Computed values

Calculations on gaseous Au(OH) (name: hydroxogold) with ωB97X-D3(BJ) yield an interatomic distance d(Au-O) of 1.961 angstrom.
With ωB97X-D3(BJ), we obtain for gaseous AuO⁻ (singlet, anion of: gold monoxide) an interatomic distance d(Au-O) of 1.862 angstrom.